{"formula": "5-atom Ta cluster supported on α-cristobalite SiO2(101) with a single-silanol density of 4.9 nm⁻²", "xc": "r2SCAN+rVV10", "remark": "this method missed its lab check; reactions weren't searched for, so a lower one may exist", "ΔE (surface-bond-breaking vs lowest-energy intact configuration) [eV]": -3.92}
{"formula": "a 6-atom Mn cluster on TiN(111), with a full layer of NH in the places of the next N", "xc": "r2SCAN+rVV10", "remark": "an idealized termination; this method missed its lab check; reactions weren't searched for, so a lower one may exist", "ΔE (surface-bond-breaking vs lowest-energy intact configuration) [eV]": -2.17}